r²SCAN with HSE06 band edges run on diiridium phosphide/6H-SiC (0001) metal-semiconductor junction (remark: this method failed its lab check) finished: barrier height ΦBn = 1.69 eV, barrier height ΦBp = 1.22 eV
r²SCAN with HSE06 band edges run on Ti₃Sb/c-BN (001) metal-semiconductor junction (remark: this method failed its lab check) finished: barrier height ΦBn = 3.06 eV, barrier height ΦBp = 2.72 eV
DFT-r2SCAN run on C54-TiSi₂(111)//Si(001) interface, Co on Ti site, 1.12×10¹⁴ atoms/cm² (remark: an idealized interface; this method failed its lab check) finished: n-type SBH = 0.48 eV, ΦBp = 0.30 eV
r²SCAN with HSE06 band edges run on lanthanum monotelluride/aluminum nitride (101̄0) metal-semiconductor junction (remark: this method failed its lab check) finished: barrier height ΦBn = 2.08 eV, barrier height ΦBp = 3.53 eV
r²SCAN+rVV10 with HSE06 band edges run on chromium (110) on top of andalusite-type Al₂SiO₅ (101) finished: barrier height ΦBn = 2.52 eV
r²SCAN+rVV10 with HSE06 band edges run on Tl(0001) on GaN(10−10) (wurtzite structure) finished: barrier height ΦBn = 1.22 eV
DFT-r2SCAN run on interfacial carbon impurity on silicon lattice sites, NiSi₂(001) on Si(001), 1.69×10¹⁴ atoms/cm² (remark: another sort of site lies lower; an idealized interface; this method failed its lab check) finished: n-type SBH = 0.36 eV, ΦBp = 0.42 eV
r²SCAN+rVV10 with HSE06 band edges run on tantalum arsenide (103) contact to silver sulfate (111) (remark: this method failed a lab check: a barrier's change between two metals on one substrate) finished: barrier height ΦBn = 1.51 eV, barrier height ΦBp = 1.65 eV
r²SCAN+rVV10 with HSE06 band edges run on P42/mnm RuO2(101) on P63/mmc MoSe2(0001) (remark: this method failed a lab check: a barrier's change between two metals on one substrate) finished: barrier height ΦBn = 1.14 eV, barrier height ΦBp = 0.26 eV
r²SCAN with HSE06 band edges run on gallium/Ga₂AsP (001) metal-semiconductor junction (remark: this method failed a lab check: a barrier's change between two contacts on one III–V crystal; this method failed a lab check: a barrier's change between two nitrides or other such compounds on Si or Ge) finished: barrier height ΦBn = 1.22 eV, barrier height ΦBp = 0.59 eV
r²SCAN+rVV10 with HSE06 band edges run on copper (111) on top of wurtzite-type zinc oxide (101̄0) finished: barrier height ΦBn = 0.30 eV; vs expt.: Cu on ZnO: Schottky barrier for electrons = 0.45 eV (nonpolar face, vacuum cleaved, I-V)
r²SCAN+rVV10 with HSE06 band edges run on TiAlN₂ (001) [rock salt (100)] contact to cubic zinc sulfide (110) (remark: this method failed a lab check: a barrier's change between two metals on one substrate) finished: barrier height ΦBn = 0.72 eV, barrier height ΦBp = 2.69 eV